DFT results

Task: estimate the PBEsol on r2SCAN geometries result for the recoil ejection of F from the surface of bare buckled-dimer Si(100)-p(2×2) + F (6.8 nm⁻²) (F recoil perpendicular to and away from the surface, outermost site, 1 F–Si surface bond, cell area 1.18 nm², 0 K) (remark: the same calculation in r2SCAN missed its lab check on differences between elements' cohesive energies).
Answer: frozen-atom removal energy (to take neutral F far away with every atom frozen) 6.09 eV

Q: What does HSE06 on r2SCAN geometries give for the recoil ejection of Si(OH) from the surface of α-cristobalite SiO2(101) with 4.9 single silanols per nm² (surface-normal impulse toward the vacuum on all of Si(OH), linked to the slab by 3 Si–O bonds, its Si located 1.59 Å below the uppermost atom, 1.63 nm² cell at 0 K) (remark: not checked against measurements)?
A: The frozen-atom removal energy (to take neutral Si(OH) far away with every atom frozen) is 16.00 eV.